Calculated properties

NbPtSe2Te2 (space group P2/m) (under an applied pressure of 0.5 GPa) was studied in PBE+D3(BJ), where its maximum first-shell Te–neighbour separation r_max equals 2.768 Å and its volume change equals -1.218 %.
Within r²SCAN, ordered PbSe0.6Te0.4 (space group C2/m) (ε_biax = -0.8% in the (0001) plane) is found to have a maximum first-shell Te–neighbour separation r_max of 3.236 Å and an εzz (z normal to the (0001) plane) of 0.832 %.
marcasite FeTe2 (space group Pnnm) ([010] axis strained uniaxially by -2%) was studied in GGA-PBE, where its maximum first-shell Te–neighbour separation r_max equals 2.566 Å and its average strain perpendicular to the loading direction equals 0.326 %.
Ge6TeSe5 (space group Cm) (-1.2% uniaxial strain along [001]) was studied in GGA-PBEsol, where its maximum first-shell Te–neighbour separation r_max equals 2.992 Å and its average strain perpendicular to the loading direction equals 0.389 %.
Within GGA-PBEsol, MgMnSeTe (space group Pm) (-1% uniaxial strain along [001]) is found to have a maximum first-shell Te–neighbour separation r_max of 2.938 Å and an average strain perpendicular to the loading direction of 0.272 %.
Within PBE+D3(BJ), ordered WSe1.75Te0.25 (space group Cm) (ε_biax = -1.2% in the (100) plane) is found to have a maximum first-shell Te–neighbour separation r_max of 2.705 Å and an εzz (z normal to the (100) plane) of 0.497 %.
FeTe (space group Cmme) (+1.2% biaxial strain in the (001) plane) was studied in rev-vdW-DF2, where its maximum first-shell Te–neighbour separation r_max equals 2.535 Å and its εzz (z normal to the (001) plane) equals -0.887 %.
SnPtTe4 (space group P2/m) ([010] axis strained uniaxially by -2.4%) was studied in GGA-PBEsol, where its maximum first-shell Te–neighbour separation r_max equals 2.975 Å and its average strain perpendicular to the loading direction equals 0.932 %.
Within r²SCAN, ordered Ag2Se0.5Te0.5 (space group Pc) (under an applied pressure of 1.5 GPa) is found to have a maximum first-shell Te–neighbour separation r_max of 3.131 Å and a volume change of -2.484 %.
BiSbSeTe2 (space group C2/m) (ε_biax = +3% in the (100) plane) was studied in PBE+D3(BJ), where its maximum first-shell Te–neighbour separation r_max equals 3.104 Å and its εzz (z normal to the (100) plane) equals -3.295 %.
Te11Se (space group C2) (ε_biax = -1% in the (001) plane) was studied in GGA-PBEsol, where its maximum first-shell Te–neighbour separation r_max equals 2.926 Å and its εzz (z normal to the (001) plane) equals 1.518 %.
Within GGA-PBEsol, RhTe2 (space group Pnnm) (+0.5% uniaxial strain along [010]) is found to have a maximum first-shell Te–neighbour separation r_max of 2.963 Å and an average strain perpendicular to the loading direction of -0.160 %.
Within GGA-PBE, ordered CdS0.25Se0.25Te0.5 (space group Pm) ([010] axis strained uniaxially by +0.5%) is found to have a maximum first-shell Te–neighbour separation r_max of 2.859 Å and an average strain perpendicular to the loading direction of -0.165 %.
Ge2Bi2Te5 (space group Cm) (ε_biax = +2% in the (100) plane) was studied in GGA-PBE, where its maximum first-shell Te–neighbour separation r_max equals 3.515 Å and its εzz (z normal to the (100) plane) equals -0.865 %.
SnHgSeTe (space group Pm) (-1.6% biaxial strain in the (100) plane) was studied in rVV10, where its maximum first-shell Te–neighbour separation r_max equals 3.296 Å and its εzz (z normal to the (100) plane) equals 2.031 %.
Within PBE+D3(BJ), Te3O4 (space group Pmmm) (under an applied pressure of 4 GPa) is found to have a maximum first-shell Te–neighbour separation r_max of 2.650 Å and a volume change of -7.507 %.